Within PET-OMAD-S (machine-learned potential), TiNb3 [P4/mmm] is found to have a ΔHf of 0.03 eV per atom.
LaSrGe₄ [I4̄m2, tetragonal] was studied in PET-MAD-S 1.6 (machine-learned potential), where its ΔHf equals -0.64 eV per atom.
Within DFT-PBEsol, A15 AuNb₃ is found to have a ΔHf of -0.13 eV per atom.
La₄Se₃SAt₄ [Cm, monoclinic] was studied in HSE06+D3(BJ), where its ΔHf equals -2.12 eV per atom.
InK₄I₃Br₂ [C2/m, monoclinic] was studied in DFT (r2SCAN), where its ΔHf equals -1.67 eV per atom.
Within SevenNet-0 (machine-learned potential), Li2SiSe3 [Imm2] is found to have a ΔHf of -0.87 eV per atom.
Al₄PAsSb₂ [P3m1, trigonal] was studied in hybrid DFT (HSE06), where its ΔHf equals -0.41 eV per atom.
Ge3PbC4 [P-6m2] was studied in r2SCAN+rVV10, where its ΔHf equals 1.31 eV per atom.
TlLi₂AsBr₆ [R3̄, rhombohedral] was studied in r2SCAN+SOC, where its ΔHf equals -1.16 eV per atom.
Cd₄SSe₂Te [P4̄m2, tetragonal] was studied in DFT (LDA), where its ΔHf equals -0.51 eV per atom.
Pt₃Se₈ [R3̄, rhombohedral] was studied in DFT (LDA), where its ΔHf equals -0.26 eV per atom.
ZnMgS₂ [R3m, rhombohedral] was studied in DFT-PBEsol, where its ΔHf equals -1.10 eV per atom.
Ni₃Co [R3̄m, rhombohedral] was studied in DFT-PBEsol, where its ΔHf equals 0.00 eV per atom.
Within hybrid DFT (HSE06), CdY₄La [P4/mmm, tetragonal] is found to have a ΔHf of -0.10 eV per atom.
Ga₃PtTa₂ [R3̄m, rhombohedral] was studied in PET-OMat-S (machine-learned potential), where its ΔHf equals -0.31 eV per atom.
Within DFT (r2SCAN), Al₂SrTe₄ [I422, tetragonal] is found to have a ΔHf of -1.01 eV per atom.